| Compound | Case | Functional | Remark | Result |
|---|---|---|---|---|
| β-AlIn0.5Ga0.5O3/β-Al0.5Ga1.5O3 on β-AlIn0.5Ga0.5O3(001) | - | a dielectric-dependent hybrid with spin–orbit coupling | this method failed a lab check: barrier for holes | valence band offset Ev(β-AlIn₀.₅Ga₀.₅O₃) − Ev(β-Al₀.₅Ga₁.₅O₃) -0.074 eV |
| film of cubic TiC(100) on tetragonal Ag₂BaGeS₄(001) | - | r2SCAN+rVV10 | - | shortest distance across the interface 2.29 Å; potential step due to the interface dipole -0.19 eV |
| tetragonal ZnSnAs₂(100) on top of cubic CuI(100), fit 2 | - | r2SCAN+rVV10 with dielectric-dependent hybrid r2SCAN band edges | not checked against measurements | valence band offset Ev(ZnSnAs₂) − Ev(CuI) 0.22 eV; conduction band offset Ec(ZnSnAs₂) − Ec(CuI) -2.09 eV |
| 1L-MoTe₂ in contact with Au(100) | - | r2SCAN+rVV10 | - | unrelaxed separation energy per unit area 0.828 J/m²; equilibrium interlayer distance deq 2.773 Å; WF of the contact 5.183 eV; vacuum level with the sheet relative to that without it -0.826 eV |
| film of orthorhombic NiGe(001) on cubic BaSe(100) | - | r2SCAN+rVV10 | - | shortest distance across the interface 2.55 Å; potential step due to the interface dipole 1.73 eV |
| film of hexagonal C(0001) on orthorhombic InGaN₂(010) [wurtzite (10-10)] | - | r2SCAN+rVV10 | this method failed a lab check: work of separation | work of separation W_sep 0.44 J/m² |
| PtSi(001)/Si(001) interface with Zr substituted for Pt | 0.84×10¹⁴ per cm² | hybrid DFT (HSE06) | an idealized interface; the same calculation in r2SCAN failed its lab check | segregation energy from bulk PtSi -1.62 eV; change in electron barrier height upon doping -0.14 eV |
| PtTeSe/InSe heterobilayer | - | r2SCAN+rVV10 | - | interlayer adhesion energy 13.46 meV/Å^2; van der Waals gap 3.338 Å; interface dipole barrier 0.104 eV |
| Rh(001) bonded to LaInO₃(100) | - | r2SCAN+rVV10 | this method failed a lab check: a work of adhesion's change between two substrates | work of separation W_sep 2.09 J/m²; adhesion energy Wad (capped at twice the metal's surface energy) 2.09 J/m²; contact angle 109 degrees |
| 4H-SiC with a Ba₀.₈Al₀.₂O₁.₁ overlayer | - | r2SCAN with hybrid band edges | a learned potential made the glass; this method failed a lab check: barrier for electrons | conduction band offset Ec(Ba₀.₈Al₀.₂O₁.₁) − Ec(4H-SiC) 0.288 eV |
| film of monoclinic Cu₂GeS₃(010) on cubic SiC₂N₄(110) | - | r2SCAN+rVV10 | - | work of separation W_sep 0.69 J/m²; shortest distance across the interface 1.87 Å; potential step due to the interface dipole -1.08 eV |
| film of cubic HfO₂(111) on 1L-HfS₂ | - | r2SCAN+rVV10 | this method missed its lab check | normal component of the film's electronic dielectric tensor 4.93 |
| InAs/CdSe heterostructure, coherently strained to (110)-oriented InAs | - | HSE06 with spin–orbit coupling | this method failed a lab check: barrier for electrons | conduction band offset Ec(CdSe) − Ec(InAs) 0.282 eV |
| InₓAl₁₋ₓAs (x = 0.375)/AlAs₁₋ₓSbₓ (x = 0.1875) heterostructure, coherently strained to (110)-oriented InP | - | HSE06 with spin–orbit coupling | - | conduction band offset Ec(AlAs₀.₈₁₂₅Sb₀.₁₈₇₅) − Ec(In₀.₃₇₅Al₀.₆₂₅As) 0.144 eV; valence band offset Ev(In₀.₃₇₅Al₀.₆₂₅As) − Ev(AlAs₀.₈₁₂₅Sb₀.₁₈₇₅) -0.100 eV; computed Eg(In₀.₃₇₅Al₀.₆₂₅As) 1.559 eV; computed Eg(AlAs₀.₈₁₂₅Sb₀.₁₈₇₅) 1.603 eV |
| film of orthorhombic W₂C(101) on rhombohedral TlBiS₂(0001) | - | r2SCAN+rVV10 | this method failed a lab check: work of separation | work of separation W_sep 1.95 J/m² |
| Pnma BaSi2O5(100) on F-43m CdTe(111)B | - | r2SCAN+rVV10 with HSE06 band edges | - | valence band offset Ev(BaSi₂O₅) − Ev(CdTe) -3.08 eV; conduction band offset Ec(BaSi₂O₅) − Ec(CdTe) 2.31 eV |